Formula; Symmetry; Case; Theory; Remark; Result
SiCl2I2* → SiClI2* + Cl* on C49 TiSi2(021) (Si-terminated, a < c < b setting); -; -; harmonic transition-state theory on RPBE//rev-vdW-DF2; "the surface itself rearranges; an adsorbate has partly split; a lower path, on which other bonds change too, may exist"; log10 of the backward rate constant in s⁻¹ (300 °C, per site at unit coverages) 1.6
Ru(PhEt)(chd) adsorbed on Ru(0001) precovered with 1.3 PhEt per nm²; -; 1.59 nm² cell, PhEt: ethylbenzene, chd: 1,3-cyclohexadiene; rev-vdW-DF2; -; "shortest bond from adsorbate C to surface Ru 2.21 Å; longest C-C bond length within the adsorbate 1.54 Å; longest Ru-C bond length within the adsorbate 2.35 Å"
HfO2 in the polar orthorhombic Pca2_1 structure with Y replacing 6.25% of the cations and O vacancies on 1.56% (compensating) and 1.56% (uncompensated) of the O sites; -; zero external stress, random alloy modelled by one Hf30Y2O62 SQS; DFT-HSE06; not checked against measurements; "Hill bulk modulus 210 GPa; Hill shear modulus 106 GPa"
diamond cubic Si; Fd-3m; interstitial Ru, charge 0, spin 1, about Td symmetry; PBEsol on HSE06 geometries; -; "net spin on all the Ru atoms 0.71 electrons; net spin on all the Si atoms 1.29 electrons"
H_i defect in amorphous In-Ga-Zn oxide, cation ratio In:Ga:Zn = 2:3:1; -; q = -1, H–Ga = 1.78 Å, H–In = 1.99 Å, nearest O at 2.46 Å from H; DFT-r2SCAN; "a learned potential made the glass; this method's wavenumbers just missed their lab check"; "highest harmonic wavenumber of H 1201 cm-1; Bader charge of H -0.46 e"
wurtzite Al0.75Sc0.25N with Gd on 12.5% of the cation sites; -; stress-free, one quasi-random Al30Sc12Gd6N48 cell, single domain; DFT (LDA); not checked against measurements; "piezoelectric constant e33 2.75 C/m²; piezoelectric constant e31 -0.80 C/m²; piezoelectric constant e15 -0.32 C/m²; piezoelectric constant e31,f of a clamped film -2.64 C/m²"
ligand exchange reaction [Zn(NH3)2(H2O)4]²⁺ + NH3 → [Zn(NH3)3(H2O)3]²⁺ + H2O in water; -; -; ωB97M-V/SMD//B3LYP-D4 with no outer waters; "this method missed its lab check; the method's mean absolute error on like measurements is 8.1 log units"; "log10 of the binding constant at 25 °C 4.3; standard Gibbs energy of reaction at 25 °C -24.3 kJ/mol"
gaseous AsF2⁻; -; singlet, anion of: arsenic difluoride; ωB97X-D3(BJ); -; "Hirshfeld charge on the As atom -0.35 e; Hirshfeld charge on each F atom -0.32 e"
mono-Cl-terminated Ge(100)-(2×1) (one Cl bonded to each dimer atom); -; "etch step (*Ge)2GeCl2 + Cl2(g) → (*Ge)GeCl3 + *GeCl (Cl2 breaking the Ge-Ge back bond; once the site has reacted with 1 Cl2), surface unit cell of 1.28 nm²"; HSE06-D3(BJ)//r2SCAN+rVV10; "r2SCAN+rVV10 missed its lab check on barriers; a lower path may exist; includes the strain of a crowded layer"; "activation barrier (from the adsorbed state) 0.58 eV; transition-state energy (relative to the separated reactants) 0.34 eV; reverse barrier 2.44 eV; overall barrier (largest rise from any state to a later one) 0.58 eV"
polar orthorhombic (Pca21) HfO2 with Y on 6.25% of the cation sites and compensating vacancies on 1.56% of the O sites; -; (111) film, -3% biaxial strain, Hf30Y2O63 SQS cell, single domain, axis 1 = long axis, axis 3 ∥ P (fluorite reference); DFT-r2SCAN; not checked against measurements; piezoelectric constant d33,f of a clamped film (along its normal) -4.15 pm/V
amorphous phase of In-Ga-Zn-O with 1:4:1 cation stoichiometry; -; "O atom (bonded to 3 Ga; 2.96 Å from the defect) at an O vacancy (charge 0; the missing O was bonded to 3 Ga; nearest metals Ga at 1.4 Å, Ga at 1.6 Å, Ga at 2.1 Å, Ga at 2.8 Å and Ga at 3.4 Å)"; HSE06 on r2SCAN geometries; "such values missed their lab check; a learned potential made the glass"; quadrupole coupling C_Q of ¹⁷O 5.14 MHz
first intermediate in the aqueous cleavage of the Si-O bond of Si(NH2)2(OH)-OSiH3 (a cluster model of silicon oxynitride) by HF with H3O⁺; -; "3 further explicit waters, etchant at 1 mol/L, its parts already together, associative path; at this point: adduct"; ωB97M-V/SMD//B3LYP-D4; -; "Si-O Wiberg bond order (bond to the leaving group) 0.70; intrinsic atomic orbital charge on the central Si 1.87 e; intrinsic atomic orbital charge on the leaving O -1.02 e; Si-F Wiberg bond order (new bond) 0.50"